Calculated properties

Calculations on Rb2CsRhF6 (rubidium cesium rhodium fluoride) (space group No. 225) with HSE06 yield a ρ_calc of 4.089 g/cm³, an average nearest-neighbor distance of 2.330 Å, a unit cell dimension a of 9.457 Å and an average of the 6 shortest interatomic distances from the Cs site of 2.755 Å.
With r2SCAN+D3(BJ), we obtain for Br2IOTa (space group No. 12) a ρ_calc of 5.721 g/cm³, an average nearest-neighbor distance of 2.326 Å, a unit cell dimension a of 14.04 Å, a unit-cell edge length b of 3.835 Å, a c of 12.10 Å and a β (conventional cell) of 120.5 °.
With r2SCAN, we obtain for intermetallic AgPt2Zn2Ga2 (space group No. 166) a ρ_calc of 11.48 g/cm³, an average nearest-neighbor distance of 2.556 Å, a unit cell dimension a of 4.320 Å, a c of 20.63 Å and an average of the 14 shortest interatomic distances from the Ag site of 2.860 Å.
With r2SCAN, we obtain for intermetallic AlSc2In (space group No. 63) a ρ_calc of 4.628 g/cm³, an average nearest-neighbor distance of 2.989 Å, a unit-cell edge length b of 10.13 Å, a c of 4.954 Å and an average of the 12 shortest interatomic distances from the Al site of 3.098 Å.
Calculations on AgAsAu2S4 (space group No. 121) with r2SCAN yield a ρ_calc of 6.551 g/cm³, an average nearest-neighbor distance of 2.341 Å, a unit cell dimension a of 5.732 Å, a c of 10.88 Å and an average of the 4 shortest interatomic distances from the Au site of 2.487 Å.
Calculations on intermetallic Rh3ZnGa2 (space group No. 123) with r2SCAN yield a ρ_calc of 10.60 g/cm³, an average nearest-neighbor distance of 2.571 Å, a unit cell dimension a of 2.994 Å, a c of 8.976 Å and an average of the 8 shortest interatomic distances from the Rh site of 2.592 Å.
With PBEsol, we obtain for Ca2S5SeSn4 (space group No. 65) a ρ_calc of 4.604 g/cm³, an average nearest-neighbor distance of 2.849 Å, a unit cell dimension a of 5.750 Å, a unit-cell edge length b of 17.33 Å, a c of 5.750 Å and a mean bond length at the S site for 6-fold coordination of 2.877 Å.
With PBEsol, we obtain for intermetallic NbTiMn4 (space group No. 216) a ρ_calc of 7.985 g/cm³, an average nearest-neighbor distance of 2.498 Å, a unit cell dimension a of 6.694 Å and an average of the 16 shortest interatomic distances from the Nb site of 2.806 Å.